Computed values

Calculations on the HF-promoted aqueous-phase hydrolysis of the Si-O linkage in the Si(OH)F2-OSiH3 cluster representing SiO2 (associative alternative to the lowest reaction path identified, at 1 M etchant with 3 more explicit waters) with PBE0-D3(BJ)/SMD//B3LYP-D4 (remark: this method missed its lab check) yield a Gibbs free energy of activation ΔG‡ at 25 °C for the greatest climb from the reactants or any previously reached minimum of 57.1 kJ mol⁻¹. Calculations on Si-C bond breaking in the Si(OH)3-CH2SiH3 model cluster for SiC or SiCO (etch species: HF2⁻, solvent: water) (associative attack at 1 molar etchant, with 3 more water molecules included explicitly) with ωB97M-V/C-PCM//B3LYP-D4 (remark: this method missed its lab check) yield a Gibbs free energy of activation ΔG‡ at 25 °C for the greatest climb from the reactants or any previously reached minimum of 141.5 kJ mol⁻¹ and a log₁₀(k_TST/s⁻¹) per bond (25 °C, [etchant] = 1 M) of -12.0. Calculations on Mo-O bond breaking by H2O in the water-solvated MoO2(OH)-OMoO2OH cluster model of MoO3 (microsolvated by 3 additional waters, hydrolysis in pure water) with ωB97M-V/SMD//B3LYP-D4 (remark: this method missed its lab check; rough, as its top isn't a saddle; the metal has fewer neighbors than in many solids, so may react far more easily than its film; the metal may hold too few waters; ωB97M-V's barriers on metals are below measured ones; forms with a further bridge, which can be much lower, were left out) yield a Gibbs free energy of activation ΔG‡ at 25 °C for the greatest climb from the reactants or any previously reached minimum of 25.4 kJ mol⁻¹ and a log10 of the Eyring rate constant per bond (s⁻¹) in pure water at 25 °C of 8.3. With ωB97M-V/C-PCM//B3LYP-D4, we obtain for Zr–O bond cleavage in Zr(OH)2F-OZr(OH)3 (a cluster model of ZrO2) by HF together with H3O⁺ in aqueous solution (explicit solvation by 3 extra waters, 1 molar etchant in preassociated form, bond from metal to entering group formed first) (remark: this method missed its lab check; the metal has fewer neighbors than in many solids, so may react far more easily than its film; the metal may hold too few waters; ωB97M-V's barriers on metals are below measured ones; forms with a further bridge, which can be much lower, were left out) a Gibbs free energy of activation ΔG‡ at 25 °C for the greatest climb from the reactants or any previously reached minimum of 73.8 kJ mol⁻¹ and a log10 of the per-bond transition state theory rate in s⁻¹ at 25 °C with 1 M preformed etchant complex of -0.1. With r²SCAN-D4/SMD//B3LYP-D4, we obtain for the aqueous oxidation of the Si-Si bond of SiH(OH)-Si on an edge of a ten-atom cage cut from silicon and capped with H, as on a (100) face (a cluster model of silicon) by peracetic acid (pathway other than the lowest located, oxidation via two or more elementary steps, 3 additional waters treated explicitly, 1 molar etchant) (remark: this method missed its lab check) a Gibbs free energy of activation ΔG‡ at 25 °C for the greatest climb from the reactants or any previously reached minimum of 58.1 kJ mol⁻¹. Calculations on the aqueous cleavage of the Si-H bond of SiH(SiH3)2-H (a cluster model of silicon) by OH⁻ with N(CH3)4⁺ (explicit solvation by 3 extra waters, 1 molar etchant in preassociated form, associative channel, distinct from the lowest channel identified) with ωB97M-V/SMD//B3LYP-D4 (remark: this method missed its lab check) yield a Gibbs free energy of activation ΔG‡ at 25 °C for the greatest climb from the reactants or any previously reached minimum of 74.4 kJ mol⁻¹. Calculations on the aqueous cleavage of the Si-O bond of SiH2(SiH3)-OH (a cluster model of silicon) by HF (3 further explicit waters, etchant at 1 mol/L, associative path) with DLPNO-CCSD(T)/CBS//B3LYP-D4 plus ωB97M-V/SMD solvation (remark: this method missed its lab check) yield a Gibbs free energy of activation ΔG‡ at 25 °C for the greatest climb from the reactants or any previously reached minimum of 71.2 kJ mol⁻¹ and a log₁₀(k_TST/s⁻¹) per bond (25 °C, [etchant] = 1 M) of 0.3. With ωB97M-V/SMD//B3LYP-D4, we obtain for Si-Ge bond breaking by H2O in the water-solvated SiH(GeH3)2-GeH3 cluster model of SiGe (competing direct path, no adduct formed, not the lowest path found, 3 extra explicit waters, pure water) (remark: this method missed its lab check; rough, as a constrained structure stands in for a saddle; ωB97M-V's barriers for Ge and SiGe are far above those from measured etch rates) a Gibbs free energy of activation ΔG‡ at 25 °C for the greatest climb from the reactants or any previously reached minimum of 127.0 kJ mol⁻¹.